We ran HSE06 at r2SCAN's lattice on a P atom occupying a Ga lattice site in GaAs (+1 charge state, T$_d$ symmetry) (remark: the cell may be too small) and found that its mean distance from P to 4 As neighbours (for the defect's P, 64-site cell, one k-point) is 2.436 Å.